* diamond (carbon), nitrogen–tin complex (N_C–Sn_C), charge 0, Cs symmetry, atom: the defect's N, with 2 C and 1 Sn as neighbours: r2SCAN maximum eigenvalue of the atom's 3×3 on-site Hessian block (all other atoms frozen) 59.2 eV/Å², on-site IFC (intermediate axis, other atoms fixed) 55.2 eV/Å², on-site force constant along the softest direction (all other atoms fixed) 23.6 eV/Å²
* a-In-Ga-O (cation ratio In:Ga = 2:1), O atom (neighbours Ga at 2.01 Å (which has 5 O), In at 2.14 Å (5 O), In at 2.15 Å (6 O), In at 2.37 Å (6 O)), defect-free, quenched sample 4, 1 eV broadening, energy scale calibrated to ZnO's measured peak: r²SCAN with a full core hole (remark: not checked against measurements; a learned potential made the glass) peak absorption cross section at the oxygen K edge (1st peak out of 3) 1.14 Mb, O K-edge XAS intensity at the top of peak 2 of 3 (as a cross section) 0.65 Mb, oxygen K-edge X-ray absorption cross section at peak 3 of 3 0.79 Mb
* cubic boron monoarsenide (space group F-43m), interstitial O at the core of the 30° Shockley partial dislocation with As core atoms, Burgers vector 1/6⟨112⟩, line along ⟨110⟩, glide plane (111), core structure: glide set, with its core atoms paired along the line, one defect per 13.5 Å of line: r2SCAN nearest-neighbor distance of O in bulk, q = 0 1.38 Å, Löwdin atomic charge on O in the bulk (q = 0) -0.59 e, ΔV_rel (bulk, q = 0) 12.5 Å^3
* EtOH adsorbed on Ge(111), with one H on each top Ge atom, coverage 0.80 per nm², intact: HSE06-D3//r²SCAN+rVV10 (remark: not checked against measurements) binding energy to the surface (negative if bound) -0.26 eV
* otherwise bare AlAs(110) surface, reaction H* + H* → H2(g) (recombinative desorption) at two top atoms that face each other across a trough (Al-H and As-H), 1.36 nm² cell: RPBE//r²SCAN+rVV10 (remark: not checked against measurements) energy of reaction including desorption of the gaseous product -0.41 eV, ΔE to the adsorbed products (before desorption) -0.34 eV, energy cost of releasing the product molecule from the surface into the gas phase -0.07 eV
* P on Si's site with added H near the interface of nitrided SiO2 on the polar faces of 4H-SiC, 3.3 Å into the 4H-SiC from interface 1, the Si face, (0001), of 4H-SiC against nitrided SiO2: HISS (remark: one site in one model; the passivant doesn't stay bonded at the defect; its depth differs with its charge; the same calculation in HSE06 missed its lab check) Et − Ev (+2/+1), 4H-SiC 1.16 eV
* AlP:Be (F-43m, N_Be = 7.6×10²⁰ cm⁻³, 3.12% of Al sites), periodic array of neutral dopants, at the undoped r2SCAN lattice: r2SCAN (remark: not checked against measurements) mean stress-free linear lattice strain -0.248 %, dopant-induced linear strain normalized to dopant density -3.27 Å^3, calculated bandgap shift caused solely by the dopants' lattice strain -0.013 eV
* Si on Hf's site near the interface of monoclinic HfO2(001) on amorphous SiO2, 5.8 Å into the monoclinic HfO2 from interface 1, at a site bonded to 7 O: HSE06 (remark: one site in one model; includes a wider rearrangement of the stack; involves a charge at which the stack's own anions bond to each other; this method missed its lab check) ε(+2/0) − E_VBM (monoclinic HfO2) 1.14 eV, EC(m-HfO2) − E(+2/0) 4.55 eV, Fermi level above the amorphous SiO2 VBM at which charge states +2 and 0 have equal formation energy 1.70 eV, (+2/0) charge transition level below the CBM of amorphous SiO2 5.77 eV
* ordered Hf0.5Zr0.5O2 (space group Pc), strontium–strontium complex (Sr_Hf–Sr_Hf), polar orthorhombic phase, Hf and Zr in alternate (001) planes, charge -1, spin 1/2, about C1 symmetry, nucleus: Sr with 8 O at 2.22 to 2.70 Å, part of the defect, 2.28 Å from the atom with the most spin: HSE06 (remark: this charge is never the stable one; the isotropic part lacks core polarization) ⁸⁷Sr Fermi contact constant a -22.1 MHz, axial hyperfine constant b(⁸⁷Sr) (with A∥ = a + 2b) -8.06 MHz
* (44-83) twin interface in TaN (WC type): RPBE (remark: not checked against measurements; a lower structure may exist; may not be converged; the cut leaves faces that lie above the crystal's plain ones) ideal work of separation 3.49 J/m²
* zinc-blende gallium(III) phosphide, gallium-site antimony (Sb_Ga), charge +2, atom: P with 3 Ga at 2.41 Å and 1 Sb at 2.49 Å, 2.5 Å from the defect: r2SCAN P Bader charge q (ground state) -0.69 e, change in P Bader charge relative to the perfect crystal 0.11 e
* non-crystalline In–Ga–Zn oxide with [In]:[Ga]:[Zn] = 1:2:1, O atom (neighbours Ga at 1.85 Å (which has 4 O), Ga at 1.95 Å (4 O), Ga at 1.97 Å (4 O); 2.09 Å from the defect) at an O vacancy (charge +2; the missing O was bonded to 2 Ga and 1 Zn; nearest metals Ga at 1.9 Å, Zn at 2.3 Å, Ga at 2.6 Å, Zn at 3.2 Å and Zn at 3.2 Å): HSE06 ΔSCF on r²SCAN geometries (remark: not checked against measurements; a learned potential made the glass; without the cell's charged background, about 0.2 eV higher per unit of positive charge) O 1s BE shift vs. mean O BE of the defect-free film 1.07 eV
* wurtzite gallium(III) nitride (space group P63mc), molybdenum interstitial (Mo_i), charge +3, spin 3/2, about Cs symmetry, nucleus: Mo with 6 N at 2.04 to 2.45 Å and 5 Ga at 2.44 to 2.69 Å, part of the defect and with the most spin: DD-PBE0 on HSE06 geometries (remark: not checked against measurements) ⁹⁵Mo quadrupolar coupling constant CQ 0.92 MHz
* hexagonal zirconium (space group P63/mmc), yttrium diffusion by exchange with a vacancy, on Zr's site, paired with a vacancy of Zr: r2SCAN (remark: not checked against measurements) migration barrier within the (001) plane 0.76 eV, upper limit on the migration energy for diffusion in all three dimensions 0.78 eV, highest saddle-point energy for solute jumps, relative to the most stable solute–vacancy pair 0.46 eV, vacancy–solute binding energy, positive for attraction 0.16 eV
* amorphous In-Ga-Zn oxide (In:Ga:Zn = 1:3:6), O atom (bonded to 1 In, 1 Ga and 1 Zn; 3.15 Å from the defect) at interstitial H (charge -1; as H on metal; nearest metals Zn at 1.7 Å, Ga at 1.9 Å, Ga at 2.8 Å, In at 2.8 Å and Zn at 2.9 Å): r2SCAN (remark: such values missed their lab check; a learned potential made the glass; usually not the lowest form at this charge) ¹⁷O quadrupole coupling C_Q (eQV_zz/h) 5.28 MHz, asymmetry ηQ of the quadrupole coupling tensor 0.16
* polar orthorhombic (Pca21) HfO2 with Sc on 12.5% of the cation sites and compensating vacancies on 3.12% of the O sites, (111) film at -2% biaxial strain, one quasi-random Hf28Sc4O62 cell, uniform polarization reversal with oxygen crossing the cation planes, through Pbcm: LDA (remark: the same calculation in r2SCAN+rVV10 missed its lab check; includes an atom's hop to another site; real films switch at far lower fields) intrinsic switching field from the maximum slope of the energy path, forward 21.0 MV/cm, ideal coercive field from the steepest point of the switching energy profile, backward 22.1 MV/cm
* amorphous Al2O3 on amorphous InGa3Zn2O8, Al atom (bonded to 4 O at 1.74 to 1.81 Å; 2.2 Å from the defect's centre; 0.2 Å into the amorphous InGa3Zn2O8 from the interface) at an O vacancy (charge +2; 0.2 Å into the amorphous InGa3Zn2O8 from the interface) in a stack: PBEsol ΔSCF on HSE06 geometries (remark: atoms' shifts narrowly missed their lab check; one small model of the interface; includes a wider rearrangement of the stack; the frozen core made Al's shifts 12% off in test molecules) Al 2p core-level shift relative to the same atom in the defect-free structure 0.26 eV, initial-state Al 2p binding energy shift relative to the same atom in the defect-free structure 0.22 eV, Al 2p chemical shift due to final-state effects, relative to the same atom in the defect-free system 0.04 eV
* gas-phase protolysis MnCp2 + CH3SH → Mn(CH3S)Cp + CpH: transition-state theory with Eckart tunneling on ωB97M-V//ωB97X-D3(BJ) (remark: this method missed its lab check on rates; a ground state's spin is unsure) log10 of the high-pressure-limit rate constant (cm³ molecule⁻¹ s⁻¹) at 100 °C -18.6, log10 of the high-pressure-limit rate constant (cm³ molecule⁻¹ s⁻¹) at 200 °C -17.7, log10 of the high-pressure-limit rate constant (cm³ molecule⁻¹ s⁻¹) at 300 °C -17.1, log10 of the high-pressure-limit rate constant (cm³ molecule⁻¹ s⁻¹) at 400 °C -16.6
* non-crystalline In–Ga–Zn oxide with [In]:[Ga]:[Zn] = 2:1:3, Zn atom (bonded to 5 O; 3.52 Å from the defect) at interstitial H (charge +1; as a hydroxyl; nearest metals In at 2.4 Å, Zn at 2.4 Å, Zn at 2.5 Å, Zn at 2.6 Å and Zn at 2.7 Å): r2SCAN (remark: not checked against measurements; a learned potential made the glass; without the cell's charged background, about 0.2 eV higher per unit of positive charge; with the core hole its sign may differ) initial-state contribution to the Zn 1s binding energy shift from the average over Zn atoms in the defect-free film -0.48 eV, initial-state chemical shift of the Zn 1s XPS binding energy from the same atom's defect-free value 0.04 eV
* unpassivated (10-10) face of wurtzite ZnO, ordered monolayer of the phosphonic acid C12H24F3O3P (R-PO(OH)2 → RPO3H* + H*, R = 12,12,12-trifluorododecyl, H* on a surface anion), 3.98 molecules per nm², 2 per cell: optB88-vdW on rev-vdW-DF2 geometries (remark: not checked against measurements; protons moved, so the layer isn't quite the equation's product) grafting energy per molecule from the vapour onto the ungrafted surface (favourable when negative) -4.39 eV
* cubic yttrium(III) oxide (space group Ia-3), calcium–silicon complex (Ca_Y–Si_Y), charge 0, C1 symmetry, local vibrational mode: the 4th highest of 4, mainly a stretch of O-Si: r2SCAN fractional contribution to the mode's kinetic energy from the largest contributor of 3 oxygen atoms 1.69 Å from the defect's silicon 0.44, fractional contribution to the kinetic energy of the mode from one oxygen atom located 1.67 Å from the defect silicon 0.20, fractional contribution to the mode's kinetic energy from the 2nd largest contributor of 3 oxygen atoms 1.69 Å from the defect's silicon 0.13, kinetic energy distribution (KED) fraction for the Si atom in the defect 0.10, kinetic energy distribution (KED) fraction for the 3rd most contributing of 3 O atoms located 1.69 Å from the defect Si 0.10
* Ge dangling bond (backed by two Si and one Ge) with N in place of the Ge near the interface of SiO2 on relaxed Si0.25Ge0.75(001), 1.4 Å into the Si0.25Ge0.75 from interface 1: HISS (remark: one site in one model; shallow levels aren't counted) stable charge from the valence band maximum to the conduction band minimum of Si0.25Ge0.75 0.00 e
* empty Mo site on the Si-terminated C11b MoSi2(101) surface, ideal cut, lowest-energy termination: r2SCAN (remark: this method missed its lab check on pure metals' adatoms; its lowest form is Si vacancy plus Si on Mo's site; a lower path may exist; may depend on the cell's size; may not be converged with the cell's size; uses lower magnetic states in which it wasn't relaxed; this ideal face wouldn't be stable in equilibrium) migration barrier across [010] relative to the lowest metastable state on the path 3.57 eV
* conversion of adsorbed HCOOH to adsorbed HCOO plus adsorbed hydrogen on Ru(10-15) covered beforehand by 1.2 DMBD per nm², 1.69 nm² cell, dmbd: 2,3-dimethylbutadiene: RPBE//rev-vdW-DF2 (remark: not checked against measurements; an adsorbed state may be short-lived) surface reaction energy ΔE, each adsorbate in its own cell -1.38 eV
* HF adsorbed on the Rh (100) facet: rev-vdW-DF2 ΔE_ZPE,ads 0.01 eV, Bader charge on the adsorbate (net) -0.09 e, adsorption-induced work function change at a coverage of one adsorbate per 1.16 nm² 0.34 eV, highest-frequency harmonic mode of the adsorbate 3455 cm^-1
* MgZn7Se8 (space group F-43m), interstitial Cu, an ordered alloy: DD-RSH-CAM + a hydrogenic model with r²SCAN's band mass (remark: a lower state may be missing; less sure for a partly filled d or f shell; this method missed its lab check) (+1/0) thermodynamic transition level above the valence band edge 3.18 eV, (+1/0) thermodynamic transition level below the conduction band edge 0.02 eV
* one Re atom on a free-standing octahedral (1T) HfSe2 monolayer missing one Se atom from its upper face: HSE06+rVV10 on r²SCAN+rVV10 geometries (remark: not checked against measurements) penetration barrier from above, relative to the landing site 1.29 eV, energy barrier for penetration through the sheet from below, measured from the landing site 1.62 eV
* amorphous In-Ga-Zn oxide (In:Ga:Zn = 1:4:1), O atom (bonded to 2 In and 1 Ga; 3.12 Å from the defect) at an O vacancy (charge +2; the missing O was bonded to 2 Ga and 2 Zn; nearest metals Ga at 2.0 Å, Zn at 2.4 Å, Ga at 2.8 Å, Zn at 2.9 Å and Zn at 3.3 Å): r2SCAN (remark: such values missed their lab check; a learned potential made the glass) ¹⁷O quadrupole coupling C_Q (eQV_zz/h) 5.73 MHz, asymmetry ηQ of the quadrupole coupling tensor 0.61
* a-In-Ga-O (cation ratio In:Ga = 1:5), In atom (bonded to 6 O at 2.11 to 2.32 Å), defect-free, quenched sample 4: r2SCAN (remark: such values missed their lab check, which had only other elements; a learned potential made the glass) QCC C_Q for In-115 -218 MHz, asymmetry ηQ of the quadrupole coupling tensor 0.53
* cubic vanadium monocarbide (space group Fm-3m), fluorine interstitial (F_i), most stable site, F takes a site of C and pushes that atom out, F next to 6 V and 4 C, host C displaced off the lattice sites, F taken from F2 gas: RPBE on rescaled r²SCAN geometries (remark: not checked against measurements; run without spin, though r2SCAN would give the crystal moments) heat of solution without zero-point correction 0.25 eV, heat of solution with the ZPE correction calculated in r2SCAN 0.27 eV
* surface reaction H2O2(ads) → 2 OH(ads) on Ir(111) with PF3 preadsorbed at a coverage of 2.9 nm⁻², 1.03 nm² cell: RPBE//rev-vdW-DF2 (remark: any barrier to entering the layer is left out) apparent activation barrier, referenced to the gas-phase reactant 0.04 eV
* wz-AlN:Zn,Hf with 8.33% Zn and 8.33% Hf as percentages of all cation sites, (0001) film at -3% biaxial strain, one quasi-random Al40Zn4Hf4N48 cell, lowest unconstrained path found for polarization reversal in 48 formula units: r2SCAN (remark: not checked against measurements) polarization switching barrier 92.0 meV per formula unit